When orthorhombic Al6Zn6ScY2 (space group Fmmm) (+2.4% uniaxial strain parallel to [001]) is calculated with r2SCAN, the atomic volume is 18.0 Å³ per atom.

We ran PBEsol on trigonal Al6NP4As (space group P3m1) and found that its incompressibility is 90 GPa.

When rhombohedral CoBa2B2O6 (space group R-3m) is calculated with HSEsol, the net spin moment is 0.27 μB/atom.

When tetragonal Cu3Fe (space group I4/mmm) (at the lattice parameters of FeIr3) is calculated with LDA, the net spin moment is 0.73 μB/atom.

We ran AM05 on tetragonal Ag4La5Si (space group P4/mmm) and found that its DOS within ~0.2 eV of EF is 1.052 states/eV per atom.

When InGa3N2As2 (space group P3m1) is calculated with PET-OMAD-S (machine-learned potential) (remark: without LO-TO splitting), the top zone-centre optical mode is 602 cm^-1.

We ran HSE06 on orthorhombic Al3Fe5 (space group Cmmm) (-1.5% uniaxial strain parallel to [001]) and found that its calculated band gap is 0.00 eV.

We ran MACE-MPA-0 (machine-learned potential) on orthorhombic Zn3Mg2Se4Te (space group Imm2) and found that its min. optical phonon freq. at Γ (imag. as negative) is 41.85 cm^-1.

We ran optB88-vdW on monoclinic C6F4Br2 (space group P2_1/c) (at the lattice parameters of C6F4I2) and found that its CBM effective mass is 0.72 m₀.

We ran r2SCAN on L12 Pd3Cr (space group Pm-3m) (biaxially strained by +0.8% in the (001) plane) and found that its net spin moment is 0.00 μB/atom.

When orthorhombic Sn2Pu (space group Cmmm) is calculated with HISS, the calculated band gap is 0.00 eV.

When triclinic BiHfBa2O6 (space group P-1) is calculated with SG4, the DOS within ~0.2 eV of EF is 0.242 states/eV per atom.

When monoclinic SnY4PTe2 (space group P2/m) is calculated with SevenNet-0 (machine-learned potential) (remark: without LO-TO splitting), the top zone-centre optical mode is 294 cm^-1.

We ran PBEsol on Zn2SnSe4 (space group I-42m) and found that its min. optical phonon freq. at Γ (imag. as negative) is 68.85 cm^-1.

When LuGaO3 (space group C2/m) is calculated with SevenNet-l3i5 (machine-learned potential), the min. optical phonon freq. at Γ (imag. as negative) is -57.24 cm^-1.

When monoclinic Ni5Pt4 (space group C2/m) (magnetic moments reversed on every other (010) plane) is calculated with PBEsol (remark: doubtful: the run may have ended in a false, metastable or unconverged electronic or spin state), the atomic volume is 12.6 Å³ per atom.

We ran LDA on rhombohedral Cu3NiCo4 (space group R-3m) and found that its net spin moment is 0.81 μB/atom.

When tetragonal MoTi2Ge2 (space group P4/mbm) is calculated with HSEsol, the min. optical phonon freq. at Γ (imag. as negative) is 63.05 cm^-1.

When cubic HfTi3O (space group Pm-3m) is calculated with SevenNet-0 (machine-learned potential), the atomic volume is 15.3 Å³ per atom.

We ran MACE-MPA-0 (machine-learned potential) on trigonal Ca3Sc3Si2TaO14 (space group P321) and found that its atomic volume is 13.4 Å³ per atom.

We ran r²SCAN+D3(BJ) on orthorhombic C2Cl4N3As (space group Cmcm) (at the lattice parameters of C2Cl4N3P) and found that its calculated band gap is 3.28 eV.

We ran MACE-MPA-0 (machine-learned potential) on monoclinic Pb3Sc6Cd2Mg (space group C2/m) and found that its atomic volume is 23.1 Å³ per atom.

We ran r2SCAN on Ti5CrMn6 (space group Immm) (-3% uniaxial strain along [010]) and found that its atomic volume is 12.4 Å³ per atom.

We ran r2SCAN on CuPN2 (space group I-42d) (-1.2% biaxial strain in the (001) plane) and found that its calculated minimum direct band gap is 2.447 eV.